DFT results

MgZnBiSbN4 in Pc
functional: r²SCAN
ΔE_mix vs. Pmn21 Mg2BiSbN4 and Pmn21 Zn2BiSbN4: 2.310 meV atom⁻¹

ordered Mg1.5Zn0.5BiSbN4 in P1, #1
functional: B3LYP
remark: doubtful: it includes the strain energy of another functional's geometry
ΔE_mix vs. Pmn21 Mg2BiSbN4 and Pmn21 Zn2BiSbN4: -0.578 meV atom⁻¹